[PBEsol+DMFT] RuRhCo6 (Pmm2): largest lasting magnetic moment of any d shell in the paramagnetic regime = 0.783 Bohr magnetons, largest instantaneous d-shell magnetic moment = 1.634 Bohr magnetons, m*/m_band = 2.007
[HSE06] Cu3AsS4 (Pm): theoretical energy gap = 0.00 eV [expt.: Cu3AsS4 (phase not stated): band gap 1.24 eV (298 K)]
[r2SCAN] Mg4Ta2O9 (P321, trigonal) (remark: doubtful: it includes the strain energy of another functional's geometry): formation energy from the elements = -3.01 eV/atom
[PET-OMat-S (machine-learned potential)] Sc6FeZn5 (Immm): formation energy from the elements = -0.34 eV/atom
[GAM] CdGeS2 (P4/mmm, tetragonal): volume per atom = 21.8 Å^3/atom
[HSE06] TaRh5 (Cmmm, orthorhombic), +0.5% (010) biaxial strain: theoretical energy gap = 0.00 eV
[vdW-DF-C09] Mo3Pt2 (P63/mmc, hexagonal) (remark: doubtful: it includes the strain energy of another functional's geometry): formation energy from the elements = 0.62 eV/atom
[r2SCAN] BaVAs2O8 (C2/m, monoclinic): cell length a = 8.209 angstrom, lattice constant b = 5.445 angstrom, unit-cell edge length c = 7.778 angstrom, density ρ = 4.471 g/cm3, average nearest-neighbor distance ⟨d_NN⟩ = 1.796 angstrom, conventional-cell β = 95.11 deg
[PBEsol] Cu2ZnVS4 (I-42m, tetragonal), keeping the Cu2ZnSnS4 lattice (remark: doubtful: it relaxed to a cell whose proportions differ from the given one's by over 8%): net magnetization = 0.12 μB per atom
[MACE-MPA-0 (machine-learned potential)] Sc2ZnAl (P4/mmm, tetragonal): lowest q = 0 optical phonon frequency ν_opt (minus sign if imaginary) = 137.2 cm-1
[HSE12s] Hg3Zn3SSe5 (P3m1, trigonal): theoretical lowest direct bandgap = 0.621 eV
[r2SCAN] Ba2InSbP (P21/m), at 0.5 GPa: volume per atom = 35.8 Å^3/atom
[HSE06+D3] C3H5AuFN (P21/m, monoclinic): theoretical lowest direct bandgap = 5.218 eV
[r2SCAN+D3(BJ)] sulfur dioxide (SO2) (Aea2, orthorhombic), P = 1 GPa: theoretical energy gap = 2.68 eV
[PBEsol+DMFT] Fe6CoSi (P4/mmm, tetragonal), +0.5% (110) biaxial strain: largest lasting magnetic moment of any d shell in the paramagnetic regime = 2.110 Bohr magnetons, largest instantaneous d-shell magnetic moment = 2.466 Bohr magnetons
[PET-OMAD-S (machine-learned potential)] NbPt5Pd2 (I4/mmm, tetragonal) (remark: without LO-TO splitting): top zone-centre optical mode = 205 cm-1